tetragonal Ta2W2Ru (space group I4/mmm) was studied in HSE, where its calculated electronic band gap equals 0.00 eV. Within GGA-PBEsol, Sr2OsBiO6 (space group R-3) (on the lattice of Ba2OsBiO6) is found to have a Hill-averaged shear modulus GH of 41.72 GPa, a Young's modulus E in the Hill approximation of 110.2 GPa, an elastic stiffness coefficient c11 of 178.2 GPa, an elastic stiffness coefficient c12 of 84.77 GPa, an elastic stiffness coefficient c13 of 62.71 GPa and an elastic stiffness coefficient c33 of 151.2 GPa.